orthorhombic YZn2Ga (space group Amm2, no. 38) was studied in HSE06, where its density of states within about 0.2 eV of the Fermi level equals 0.263 states/eV per atom.
cubic Li2RuIn (space group F-43m, no. 216) was studied in SevenNet-l3i5 (machine-learned potential), where its volume equals 15.7 Å³/atom.
Within MACE-MPA-0 (machine-learned potential), rhombohedral LuOsH6 (space group R-3m, no. 166) is found to have a volume of 7.8 Å³/atom.
Within optB88-vdW, Rb4NaH5 (space group R-3m) is found to have a volume of 22.4 Å³/atom.
Pb2ScNbO6 (space group P4/mmm) was studied in MACE-MPA-0 (machine-learned potential), where its lowest optical phonon at the zone centre (negative if imaginary) equals -208.9 cm⁻¹.
tetragonal TaTi3C2N2 (space group P4/mmm, no. 123) was studied in SevenNet-0 (machine-learned potential), where its elastic constant C44 equals 107.8 GPa, its Poisson's ratio (Hill average) equals 0.281, its longitudinal speed of sound in a polycrystal equals 7.715 km/s, its transverse speed of sound in a polycrystal equals 4.258 km/s and its elastic Debye temperature equals 650.8 K.
Within MACE-MPA-0 (machine-learned potential), orthorhombic Ta5NbC2N4 (space group Amm2, no. 38) is found to have a shear modulus (Hill average) of 91.12 GPa, a Young's modulus (Hill average) of 247.9 GPa, a Poisson's ratio (Hill average) of 0.360, a longitudinal speed of sound in a polycrystal of 5.674 km/s, a transverse speed of sound in a polycrystal of 2.652 km/s and an elastic Debye temperature of 393.7 K.
Within PBEsol, tetragonal FrNa2AsSe4 (space group I-42m, no. 121) is found to have a lowest optical phonon at the zone centre (negative if imaginary) of 23.98 cm⁻¹.
Within PBEsol+D3(BJ), rhombohedral CdHg2ZnS4 (space group R3m, no. 160) is found to have a formation energy of -0.53 eV/atom.
Within HISS, tetragonal ZrNbAs (space group I4/mmm, no. 139) ((001) biaxial strain, ε = +0.8%) is found to have a density of states within about 0.2 eV of the Fermi level of 0.451 states/eV per atom, an energy relative to the unstrained cell of 2.649 meV/atom and a mean in-plane stress, positive in tension of 2.773 GPa.
Al4SiGe3P4 (space group Cm) was studied in HSE06, where its calculated band gap equals 1.27 eV.
orthorhombic Ti3MoSi2 (space group Fmm2, no. 42) (-1% uniaxial strain parallel to [010]) was studied in PBEsol, where its volume equals 14.7 Å³/atom.
Within LDA, LaSbS2F2 (space group Pmn21) (+2.25% biaxial strain in the (001) plane) is found to have a volume of 18.0 Å³/atom.
Within PBEsol, tetragonal HfZr2Al (space group P4/mmm, no. 123) is found to have a volume of 20.1 Å³/atom.
Ti6InSn (space group P-6m2) (on the lattice of Ti6InGe) was studied in r²SCAN, where its resistivity at 300 K equals 82.4 μΩ cm.
Within HSE06, tetragonal HfIr2Cu (space group P4/mmm, no. 123) is found to have an elastic Debye temperature of 341.5 K.
Within LDA, D019 LaAl3 is found to have a calculated band gap of 0.00 eV.
hcp Ag (space group P63/mmc, no. 194) (sheared by +2.25% between the [11-20] and [0001] axes) was studied in HSE06, where its density of states within about 0.2 eV of the Fermi level equals 0.251 states/eV per atom, its mean Fermi velocity equals 14.54 10⁵ m/s, its energy relative to the unstrained cell equals 0.237 meV/atom and its shear stress equals 0.410 GPa.
monoclinic NaLa2TaS6 (space group P21/c, no. 14) was studied in r²SCAN+D3(BJ)-ATM (remark: doubtful: it includes the strain energy of another functional's geometry), where its formation energy equals -1.97 eV/atom.
Within r²SCAN, CaPdAu (space group Imma) is found to have a formation energy of -0.75 eV/atom.
monoclinic CoAsO4 (space group C2/m, no. 12) (at a pressure of 6 GPa) was studied in rMS-RPBEl, where its calculated band gap equals 1.92 eV.
Within PBEsol, SnSi6C (space group P3m1) (at 15 GPa) is found to have a volume of 16.5 Å³/atom.
Within r²SCAN+D3(BJ)-ATM, monoclinic Sr2TaNbF14 (space group Pm, no. 6) is found to have a hole mass (harmonic mean over directions) of 4.043 m_e, a highest zone-centre vibration of the computed cell of 661.5 cm⁻¹ and an energy of mixing from SrTaF7 and SrNbF7 in the P21/m structure of 0.025 meV/atom.
Within LDA, trigonal Mg2SnS3 (space group P-3m1, no. 164) is found to have an electron effective mass of 0.36 m_e.
Within PET-MAD-S 1.6 (machine-learned potential), trigonal Ga2Al4P3Sb3 (space group P3m1, no. 156) is found to have a formation energy of -0.34 eV/atom.
Ca2ZnO3 (space group Immm) (on the lattice of Sr2ZnO3) was studied in PBEsol (remark: without LO-TO splitting), where its highest zone-center phonon equals 524 cm-1.
tetragonal ZrCo2Sn (space group I4/mmm, no. 139) was studied in HISS, where its calculated band gap equals 0.00 eV.
hexagonal In3V2NiSe6 (space group P-62m, no. 189) was studied in HSE06, where its volume equals 22.8 Å³/atom.
In2Ga2Se3Te (space group Cm) (-1% biaxial strain in the (100) plane) was studied in rVV10 (remark: without LO-TO splitting), where its highest zone-center phonon equals 261 cm-1.
orthorhombic Co4HfNbSi4 (space group Cmmm, no. 65) was studied in rSCAN, where its density of states within about 0.2 eV of the Fermi level equals 0.428 states/eV per atom.
Within LDA, cubic HfRhP (space group F-43m, no. 216) is found to have a bulk modulus of 192 GPa.
rhombohedral CoNiGe4 (space group R-3m, no. 166) was studied in PBEsol, where its bulk modulus equals 131 GPa.